With revPBE, we obtain for zirconium titanium selenide (ZrTiSe4) (I-4m2) (biaxial ε∥ = +1.5%, (001) plane) (remark: doubtful) a density of states within about 0.2 eV of the Fermi level of 0.209 states/eV per atom.
With PET-OMAD-S+D3(BJ) (machine-learned potential), we obtain for In4Se3S (P-6m2) a volume of 26.8 Å³ per atom.
With r2SCAN, we obtain for potassium lanthanum tin selenide (KLaSn2Se6) (P4/mmm) a density of states within about 0.2 eV of the Fermi level of 0.217 states/eV per atom.
Calculations on yttrium gallium nitride (YGaN2) (P3m1) with PBEsol yield a bulk modulus of 129 GPa.
Calculations on Cd4S3Te (Cm) (at 4 GPa) with LDA yield a volume of 24.9 Å³ per atom.
With PBE, we obtain for Cd2BiAsTe6 (P31m) a volume of 32.6 Å³ per atom.
With PBEsol, we obtain for tantalum tungsten carbide (TaWC) (P3m1) (lattice fixed to that of HfWC) an elastic constant C13 of 119.4 GPa, an elastic constant C33 of 356.4 GPa, an elastic constant C44 of 110.2 GPa, a Poisson's ratio (Hill average) of 0.235, a longitudinal speed of sound in a polycrystal of 5.111 km/s and a transverse speed of sound in a polycrystal of 3.007 km/s.
Calculations on thallium indium phosphide (TlInP2) (R3m) (biaxial ε∥ = -2%, (11-20) plane) with r2SCAN yield an energy relative to the unstrained cell of 8.066 meV/atom and a mean in-plane stress, positive in tension of -2.467 GPa.
Calculations on magnesium zinc oxide (Mg2Zn3O5) (Cm) with PBE yield a formation energy of -1.92 eV per atom.
Calculations on chromium gold oxide (CrAuO2) (R-3m) (10 GPa) with PBEsol+U yield a magnetic moment of 0.75 μB per atom.
With PBE, we obtain for a sheet of zinc aluminum sulfide (ZnAl2S4) a calculated band gap of 1.59 eV.
With LDA, we obtain for CuAu-ordered Ga2SbAs (P-4m2) (biaxial ε∥ = +0.8%, (110) plane) a volume of 25.4 Å³ per atom.
Calculations on scandium gallium aluminum nitride (ScGaAl2N4) (Pm) with revTPSS yield a hole mass (harmonic mean over directions) of 3.093 m_e.
Calculations on Pt2GeSi (Pmc21) (+0.8% uniaxial strain along [100]) with PBEsol yield a lattice constant a of 3.682 Å, a lattice constant b of 6.010 Å, a lattice constant c of 5.646 Å, a density of 13.05 g/cm³, a mean distance to the nearest neighbour of 2.440 Å and a shortest distance from Pt to its first shell of neighbours of 2.402 Å.
With PBE, we obtain for magnesium cadmium oxide (Mg3CdO4) (Pm-3m) (biaxial ε∥ = -1.5%, (111) plane) (remark: doubtful) a hole mass (harmonic mean over directions) of 0.725 m_e.
With PBEsol, we obtain for a sheet of HfVSe2Te2 (+1% uniaxial strain along a shortest lattice vector) (remark: doubtful) a work function of 5.22 eV.
Calculations on CoPtSi4 (I41/amd) with MACE-MPA-0 (machine-learned potential) yield a lowest optical phonon at the zone centre (negative if imaginary) of 86.65 cm⁻¹.
Calculations on a sheet of BiSb3S3Te3 (biaxially strained in plane by +3%) with PBE yield an energy relative to the unstrained cell of 10.14 meV/atom and a mean in-plane stress, positive in tension of 1.780 N/m.
Calculations on SrCaHfIrO6 (I-4) (uniaxial strain ε = +1.5% along [100]) with MACE-MPA-0 (machine-learned potential) yield a volume of 13.0 Å³ per atom.
With r2SCAN, we obtain for In2Al2NSb3 (R3m) a density of states within about 0.2 eV of the Fermi level of 0.140 states/eV per atom.
With GFN1-xTB (tight binding), we obtain for zincblende SiGe (1 GPa) a volume of 22.9 Å³ per atom.
With LDA, we obtain for thallium indium selenide (TlInSe2) (I4/mcm) a bulk modulus of 36 GPa.
With r2SCAN, we obtain for silver lithium fluoride (Ag5LiF6) (P-3m1) (lattice fixed to that of Na5LiF6) (remark: doubtful) a density of states within about 0.4 eV of the Fermi level of 0.072 states/eV per atom.
With HSE06, we obtain for HgZnSeTe (R3m) (+2% uniaxial strain along [11-20]) (remark: doubtful: it includes the strain energy of another functional's geometry) an energy relative to the unstrained cell of 3.251 meV/atom.